Computed values

r2SCAN gives triclinic BiNbO₄ (remark: doubtful: it includes the strain energy of another functional's geometry) a formation energy per atom of -2.35 eV atom⁻¹.